Calculated properties

At the rev-vdW-DF2 level, Mo(CH2CHCH2)Cp adsorbed on Mo(110) shows a shortest molybdenum-molybdenum bond from adsorbate to surface of 2.56 Å, a d_min(C–Mo), adsorbate C to surface Mo of 2.13 Å, a d_min(H–Mo), adsorbate H to surface Mo of 2.15 Å, a longest intra-adsorbate Mo-C bond length of 2.42 Å and a r_max(C–C), adsorbate-internal bonds of 1.51 Å.